Simulation summary

Q: What does MACE-MPA-0 (machine-learned potential) give for the neutral point defect O_i in Hf3Rh4In [R-3m] (relative to the pure elements, supercell of 32 atoms)?
A: The defect formation energy is -2.94 eV.

Q: What does PET-MAD-S 1.6 (machine-learned potential) give for a neutral C interstitial in HfRuGa5 [P4/mmm] (28-atom cell, from the pure elements)?
A: The defect formation energy is 1.02 eV.